First-principles data

With rVV10, we obtain for monoclinic ordered AlSCl0.5Br0.5 [Cm] a ΔH_f of -1.36 eV/atom.